- Cd2Pb4Sn6Te10SeS (P1): SG4 (remark: doubtful: it includes the strain energy of another functional's geometry) mixing energy relative to CdPb<sub>2</sub>Sn<sub>3</sub>Te<sub>5</sub>Se and CdPb<sub>2</sub>Sn<sub>3</sub>Te<sub>5</sub>S in the Cm structure 0.130 meV per atom